Li10Bi4Te3 (P4/mmm) by r2SCAN+rVV10 -> B_0 33 GPa
TlSbO₃ (P6₃22, hexagonal) by r2SCAN+rVV10 -> B_0 44 GPa
Y₅Si₂B₈ (P4/mbm, tetragonal) by r2SCAN -> B_0 129 GPa
α-WLa₂O₆ by r2SCAN -> B_0 129 GPa